Computed values

PET-OMAD-S (machine-learned potential) gives orthorhombic In₃Ga₃SbAs₅ in Pmm2 a bulk modulus of 55 GPa.
DFT (PBEsol) gives In3AlAs2Sb2 in Cmm2 a bulk modulus of 51 GPa.
HSE06 hybrid DFT gives orthorhombic TiAlNb₂O₈ in C222 a bulk modulus of 199 GPa.
HSE06 hybrid DFT predicts that orthorhombic ordered MnAl₀.₅In₁.₅ in Fmmm has a bulk modulus of 46 GPa.